Computed values

At the r2SCAN+U level, MgV4O10 in Amm2 shows a frequency of the highest phonon mode of 1121 cm-1, a frequency of the highest longitudinal optical (LO) mode at the Γ point of 1116 cm-1, an average phonon frequency of 415 cm-1, a Debye temperature from the mean phonon frequency of 797 K, a largest gap in the phonon spectrum of 50 cm-1 and a zero-point energy (ZPE) of 77.2 meV/atom.
According to r2SCAN+rVV10, HgBeTe2 in Pna21 has a frequency of the highest phonon mode of 467 cm-1, a frequency of the highest longitudinal optical (LO) mode at the Γ point of 465 cm-1, an average phonon frequency of 178 cm-1, a Debye temperature from the mean phonon frequency of 341 K, a largest gap in the phonon spectrum of 246 cm-1 and a zero-point energy (ZPE) of 33.1 meV/atom.
At the DFT-r2SCAN level, Ag3Zr2F14 in P-1 shows a frequency of the highest phonon mode of 636 cm-1, a frequency of the highest longitudinal optical (LO) mode at the Γ point of 636 cm-1, an average phonon frequency of 250 cm-1, a Debye temperature from the mean phonon frequency of 479 K, a largest gap in the phonon spectrum of 0 cm-1 and a zero-point energy (ZPE) of 46.5 meV/atom.
According to DFT-r2SCAN, Zn3Ta2O8 in C2/c has a frequency of the highest phonon mode of 831 cm-1, an average phonon frequency of 355 cm-1, a Debye temperature from the mean phonon frequency of 681 K, a largest gap in the phonon spectrum of 0 cm-1, a zero-point energy (ZPE) of 66.0 meV/atom and a specific heat at constant volume at 298 K of 0.361 J/g·K.
At the DFT-r2SCAN level, GdZnAsO in P4/nmm shows a frequency of the highest phonon mode of 562 cm-1, a frequency of the highest longitudinal optical (LO) mode at the Γ point of 530 cm-1, an average phonon frequency of 204 cm-1, a Debye temperature from the mean phonon frequency of 392 K, a largest gap in the phonon spectrum of 66 cm-1 and a zero-point energy (ZPE) of 38.0 meV/atom.
At the DFT-r2SCAN level, Y2O(CN2)2 in C2/c shows a frequency of the highest phonon mode of 2152 cm-1, a frequency of the highest longitudinal optical (LO) mode at the Γ point of 2152 cm-1, an average phonon frequency of 539 cm-1, a Debye temperature from the mean phonon frequency of 1033 K, a largest gap in the phonon spectrum of 729 cm-1 and a zero-point energy (ZPE) of 100.2 meV/atom.
At the DFT-r2SCAN level, Ge2ON2 in Cmc21 shows a frequency of the highest phonon mode of 961 cm-1, a frequency of the highest longitudinal optical (LO) mode at the Γ point of 961 cm-1, an average phonon frequency of 463 cm-1, a Debye temperature from the mean phonon frequency of 888 K, a largest gap in the phonon spectrum of 250 cm-1 and a zero-point energy (ZPE) of 86.1 meV/atom.
At the DFT-r2SCAN level, Zn3(AsO4)2 (zinc arsenate) in P21/c shows a frequency of the highest phonon mode of 911 cm-1, a frequency of the highest longitudinal optical (LO) mode at the Γ point of 911 cm-1, an average phonon frequency of 378 cm-1, a Debye temperature from the mean phonon frequency of 726 K, a largest gap in the phonon spectrum of 209 cm-1 and a zero-point energy (ZPE) of 70.4 meV/atom.